Calculated properties

bare Rh(111), ordered monolayer of the carboxylic acid C8H8O2 (R-COOH → RCOO* + ½ H2, R = benzyl), 4.02 molecules per nm², 2 per cell
functional: BEEF-vdW on rev-vdW-DF2 geometries
remark: this kind of calculation missed its lab check; such changes were mostly too negative
change in work function on coating: -1.10 eV

bare CoSi2(111), ending in a Si-Co-Si trilayer, surface Co atom (bonded to 7 Si, and to W of the adsorbate; 0.7 Å below the adsorbate-free surface's top heavy atom) beside intact adsorbed WOCl4, coverage 0.91 per nm²
functional: r²SCAN on r²SCAN+rVV10 geometries
remark: partly dissociated, with a bond stretched by over 18%; at best metastable, as a reacted form is lower
Bader charge of Co (ground state): -1.21 e
Bader charge of Co (with the core hole, counting its charge): -0.90 e

amorphous In-Ga-Zn oxide (In:Ga:Zn = 10:1:1), O atom (bonded to 3 In and 1 Ga; 2.75 Å from the defect) at an O vacancy with one H 2.6 Å away (charge -1; as H on metal; the missing O was bonded to 3 In; the metals nearest to the vacant site are In at 1.9 Å, In at 2.2 Å, In at 2.3 Å, In at 2.9 Å and Zn at 3.2 Å)
functional: LAK on r²SCAN geometries
remark: such values missed their lab check; a learned potential made the glass; it may ionize in a larger cell; metals trap two of the electrons, and in HSE06 such forms are almost never as stable as charge +1
quadrupole coupling C_Q of ¹⁷O: 2.84 MHz

amorphous multicomponent oxide with In, Ga and Zn cations in a mole ratio of 2:3:1, O atom (bonded to 2 In and 2 Ga; 2.45 Å from the defect) at an O vacancy holding two H (charge +2; as one H on metal and a hydroxyl; the missing O was bonded to 2 In and 2 Ga; nearest metals Ga at 1.9 Å, Ga at 2.4 Å, In at 2.5 Å, In at 3.0 Å and In at 3.4 Å)
functional: LAK on r²SCAN geometries
remark: such values missed their lab check; a learned potential made the glass
quadrupole coupling C_Q of ¹⁷O: 3.37 MHz

α-cristobalite SiO2 (101) with silanol number αOH = 4.9 nm⁻² (single silanols), O atom (in C10H10LaO3; bonded to 2 O) of the adsorbed product of the step O-La(C5H5)2* + O3 → O-La(C5H5)(C5H5O3)* (earlier: LaCp3 binds at O-H and loses Cp as CpH), coverage 0.61 per nm²
functional: PBEsol ΔSCF on r²SCAN+rVV10 geometries
remark: its lab check passed, but had no case like this; the product may have lower forms; less sure, as electrons probably drifted into a level that the hole pulls down
core-level O 1s binding energy (from the vacuum level of the adsorbate-free surface, calibrated to one measured line): 539.36 eV
core-level O 1s binding-energy shift (relative to the substrate's own line): 1.42 eV

gaseous RhCl, name: rhodium monochloride
functional: G0W0@ωB97X-D3(BJ)//ωB97X-D3(BJ)
remark: not checked against measurements
binding energy of occupied level 7 (counted from the highest, with levels of like energy grouped): 11.5 eV
binding energy of occupied level 8 (counted from the highest, with levels of like energy grouped): 11.7 eV
binding energy of occupied level 9 (counted from the highest, with levels of like energy grouped): 11.8 eV
binding energy of occupied level 10 (counted from the highest, with levels of like energy grouped): 12.6 eV
binding energy of occupied level 11 (counted from the highest, with levels of like energy grouped): 23.0 eV

HCHO* → HCO* + H* on Ru(0001) already carrying 9.8 × 10¹⁴ CO/cm², 1.02 nm² cell
functional: harmonic transition-state theory on RPBE//rev-vdW-DF2
log10 of the forward rate constant in s⁻¹ (200 °C): 7.5
log10 of the forward rate constant in s⁻¹ (300 °C): 8.3
log10 of the forward rate constant in s⁻¹ (400 °C): 8.9
log10 of the backward rate constant in s⁻¹ (300 °C, per site at unit coverages): 6.5

4H-SiC, Cl_i center, 4H polytype, charge +1, no free-carrier scattering, averaged over directions
functional: r²SCAN + T-matrix and Boltzmann transport
remark: this method missed its lab check on dopants that give free carriers; the defect's scattering is probably a little low
lattice thermal conductivity at 300 K (1e17 defects/cm³): 427 W/(m K)
lattice thermal conductivity at 300 K (1e18 defects/cm³): 417 W/(m K)
lattice thermal conductivity at 300 K (1e19 defects/cm³): 355 W/(m K)
lattice thermal conductivity at 300 K (1e20 defects/cm³): 211 W/(m K)
lattice thermal conductivity at 300 K (1e21 defects/cm³): 97.2 W/(m K)

amorphous InZnO_x (In/Zn = 5/1), In atom (bonded to 5 O; 3.95 Å from the defect) at an O vacancy (charge +2; the missing O was bonded to 3 In; nearest metals In at 2.3 Å, In at 2.4 Å, In at 2.4 Å, In at 3.2 Å and In at 3.5 Å)
functional: DFT (r2SCAN)
remark: not checked against measurements; a learned potential made the glass; without the cell's charged background, about 0.2 eV higher per unit of positive charge; with the core hole its sign may differ
initial-state In 1s binding-energy shift (relative to its element's mean in the defect-free film): 0.20 eV
initial-state In 1s binding-energy shift (relative to the same atom without the defect): 0.22 eV

TiC in Fm-3m, Ge_C center, rich limits set by the pure elements or spontaneous vacancies, ignoring other compounds
functional: RPBE on r²SCAN geometries
remark: not checked against measurements
solution energy (Ti-rich, Ge from bulk Ge): 3.02 eV
solution energy (C-rich, Ge from bulk Ge): 3.52 eV

amorphous multicomponent oxide with In, Ga and Zn cations in a mole ratio of 3:1:1, O atom (bonded to 2 In and 1 Zn; 2.83 Å from the defect) at interstitial H (charge +1; as a hydroxyl; nearest metals In at 2.5 Å, Ga at 2.6 Å, Zn at 2.6 Å, In at 2.6 Å and In at 2.7 Å)
functional: DFT (r2SCAN)
remark: such values missed their lab check; a learned potential made the glass
quadrupole coupling C_Q of ¹⁷O: 4.27 MHz
field-gradient asymmetry η: 0.42

defect-free freestanding 1H-WSe2 monolayer with one Cl atom on it, at the transition state for passing through
functional: r²SCAN+rVV10
remark: bonds of the sheet break open; new bonds form within the sheet
distance from the sheet's mid-plane: 0.99 Å
Bader charge of Cl: -0.49 e
magnetic moment in the PAW sphere of Cl: 0.00 μB
shortest distance from the guest Cl to the sheet's Se: 2.30 Å
shortest distance from the guest Cl to the sheet's W: 2.45 Å
largest displacement of an atom of the sheet: 1.47 Å

gas-phase reaction Pt(C5Me5)Me3 → PtMe3 + C5Me5
functional: a collision-limit estimate on r²SCAN-D4//PBE0-D3(BJ)
remark: not checked against measurements
log10 of an upper bound on the high-pressure rate constant in s⁻¹ (200 °C): -9.9
log10 of an upper bound on the high-pressure rate constant in s⁻¹ (300 °C): -4.5
log10 of an upper bound on the high-pressure rate constant in s⁻¹ (400 °C): -0.8

reaction SiI* → I* + Si* on Si/Ti-terminated C54-TiSi2(131) (axes a < b < c)
functional: optB88-vdW//rev-vdW-DF2
remark: not checked against measurements
reaction energy (each species adsorbed separately): -0.56 eV

antipolar o-ZrO2 (100) film (Pbca, freestanding, 2 cation layers thick), indexed on a 10.1 × 5.3 × 5.1 Å cell, bare
functional: r²SCAN+rVV10
remark: not checked against measurements; it may have no barrier to the lower form; only metastable
surface energy (mean of both faces): 1.95 J/m²
energy relative to the bulk monoclinic (P21/c) phase: 1647.9 meV per cation
energy above the lowest structure found for this film: 314 meV per cation
magnitude of the difference between its faces' vacuum levels: 0.00 eV

gas-phase AsH2(NiPr2) fragmenting into AsH(NiPr2) and atomic hydrogen
functional: B2GP-PLYP-D3(BJ)//ωB97X-D3(BJ)
remark: not checked against measurements
bond dissociation energy at 0 K: 2.66 eV